According to LAK on r²SCAN geometries, a Zn atom (neighbours O at 1.96, 2.01, 2.16 and 2.20 Å; H at 1.73 Å; nearest metal Ga at 3.09 Å; 1.73 Å from the defect) at an O vacancy holding one H (charge 0; as H on metal; the missing O was bonded to 1 Ga and 2 Zn; nearest metals Ga at 1.7 Å, Zn at 1.8 Å, Zn at 2.2 Å, Zn at 2.6 Å and Ga at 3.2 Å) in a-In–Ga–Zn–O with cation ratio In:Ga:Zn = 1:3:6 (remark: not checked against measurements; a learned potential made the glass; the isotropic part lacks core polarization; this form is never the stable one in HSE06) has an isotropic ⁶⁷Zn hyperfine coupling of 36.3 MHz, a principal ⁶⁷Zn hyperfine value (smallest in size) of 31.2 MHz, a principal ⁶⁷Zn hyperfine value (middle in size) of 32.7 MHz and a principal ⁶⁷Zn hyperfine value (largest in size) of 44.9 MHz. According to LAK on r²SCAN geometries, a Zn atom (neighbours O at 2.01, 2.01, 2.06 and 2.06 Å; H at 2.02 Å; nearest metal Ga at 2.83 Å; 1.8 Å from the defect) at an O vacancy holding one H (charge 0; as H on metal; the missing O was bonded to 2 In, 1 Ga and 1 Zn; nearest metals Ga at 1.8 Å, Zn at 1.8 Å, In at 2.3 Å, In at 3.5 Å and In at 3.6 Å) in amorphous InGaZnO<sub>4</sub> cooled from the melt at 270 K/ps (remark: not checked against measurements; a learned potential made the glass; the isotropic part lacks core polarization; this form is never the stable one in HSE06) has an isotropic ⁶⁷Zn hyperfine coupling of 6.8 MHz, a principal ⁶⁷Zn hyperfine value (smallest in size) of 5.4 MHz, a principal ⁶⁷Zn hyperfine value (middle in size) of 6.4 MHz and a principal ⁶⁷Zn hyperfine value (largest in size) of 8.5 MHz. According to HSE06 on r²SCAN geometries, a Zn atom (neighbours O at 1.95, 2.10 and 2.16 Å; nearest metal Ga at 2.85 Å; 3.02 Å from the defect) with the most spin in its sphere at an O vacancy holding one H (charge 0; as H on metal; the missing O was bonded to 1 Ga and 3 Zn; nearest metals Ga at 1.8 Å, Zn at 2.1 Å, Zn at 2.2 Å, Zn at 3.0 Å and Ga at 3.3 Å) in amorphous Ga-Zn oxide (Ga:Zn = 1:2) (remark: not checked against measurements; a learned potential made the glass; the isotropic part lacks core polarization; this form is never the stable one in HSE06) has an isotropic ⁶⁷Zn hyperfine coupling of 688 MHz, a principal ⁶⁷Zn hyperfine value (smallest in size) of 676 MHz, a principal ⁶⁷Zn hyperfine value (middle in size) of 677 MHz and a principal ⁶⁷Zn hyperfine value (largest in size) of 710 MHz. According to HSE06 on r²SCAN geometries, a Zn atom (neighbours O at 1.94, 1.94 and 2.02 Å; nearest metal Zn at 2.72 Å; 1.81 Å from the defect) with the most spin in its sphere at an O vacancy (charge +1; the missing O was bonded to 4 Zn; nearest metals Zn at 1.8 Å, Zn at 2.0 Å, Zn at 2.2 Å, Zn at 2.7 Å and Zn at 3.6 Å) in gallium zinc oxide (amorphous, 1 Ga per 5 Zn) (remark: not checked against measurements; a learned potential made the glass; the isotropic part lacks core polarization; this form is never the stable one in HSE06) has an isotropic ⁶⁷Zn hyperfine coupling of 224 MHz, a principal ⁶⁷Zn hyperfine value (smallest in size) of 212 MHz, a principal ⁶⁷Zn hyperfine value (middle in size) of 215 MHz and a principal ⁶⁷Zn hyperfine value (largest in size) of 244 MHz. According to DFT (r2SCAN), a Zn atom (neighbours O at 1.88, 1.98, 1.99 and 2.05 Å; nearest metal Zn at 2.83 Å; 4.65 Å from the defect) at an O vacancy (charge +1; the missing O was bonded to 1 Ga and 3 Zn; nearest metals Zn at 1.6 Å, Zn at 1.7 Å, Zn at 2.4 Å, Ga at 3.1 Å and Ga at 3.3 Å) in gallium zinc oxide (amorphous, 1 Ga per 1 Zn) (remark: not checked against measurements; a learned potential made the glass; the isotropic part lacks core polarization; this form is never the stable one in HSE06) has an isotropic ⁶⁷Zn hyperfine coupling of 11.0 MHz, a principal ⁶⁷Zn hyperfine value (smallest in size) of 10.4 MHz, a principal ⁶⁷Zn hyperfine value (middle in size) of 10.7 MHz and a principal ⁶⁷Zn hyperfine value (largest in size) of 11.9 MHz. At the LAK on r²SCAN geometries level, a Zn atom (neighbours O at 2.04, 2.09, 2.11, 2.12 and 2.17 Å; H at 1.75 Å; nearest metal In at 3.00 Å; 1.75 Å from the defect) at interstitial H (charge 0; as H on metal; nearest metals Zn at 1.7 Å, Zn at 2.3 Å, In at 2.7 Å, Ga at 2.7 Å and Zn at 3.0 Å) in a-In–Ga–Zn–O with cation ratio In:Ga:Zn = 1:1:2 (remark: a learned potential made the glass; the isotropic part lacks core polarization; this form is never the stable one in HSE06) shows an isotropic ⁶⁷Zn hyperfine coupling of -35.6 MHz, a principal ⁶⁷Zn hyperfine value (smallest in size) of -16.5 MHz, a principal ⁶⁷Zn hyperfine value (middle in size) of -41.1 MHz and a principal ⁶⁷Zn hyperfine value (largest in size) of -49.3 MHz. At the DFT (r2SCAN) level, a Zn atom (neighbours O at 1.95, 1.98 and 2.04 Å; nearest metal Zn at 2.81 Å; 1.84 Å from the defect) with the most spin in its sphere at an O vacancy (charge +1; the missing O was bonded to 2 In and 2 Zn; nearest metals Zn at 1.8 Å, In at 2.1 Å, Zn at 2.2 Å, In at 2.9 Å and Zn at 3.0 Å) in indium zinc oxide (amorphous, 1 In per 3 Zn) (remark: not checked against measurements; a learned potential made the glass; it may ionize in a larger cell; the isotropic part lacks core polarization; this form is never the stable one in HSE06) shows an isotropic ⁶⁷Zn hyperfine coupling of 294 MHz, a principal ⁶⁷Zn hyperfine value (smallest in size) of 285 MHz, a principal ⁶⁷Zn hyperfine value (middle in size) of 286 MHz and a principal ⁶⁷Zn hyperfine value (largest in size) of 310 MHz.